Calculations on C on Ga's site with added H near the interface of Si3N4 on the polar faces of GaN (3.7 Å into the GaN from interface 1, the Ga face, (0001), of GaN against Si3N4) with HSE (remark: one site in one model; the passivant doesn't stay bonded at the defect; not checked against measurements) yield a H binding energy (positive if bound) relative to interstitial H 4.9 Å into GaN, Fermi level at the GaN VBM of 0.62 eV and an energy to release H into an interstitial site 4.9 Å into GaN, Fermi level mid-gap in GaN of 1.43 eV.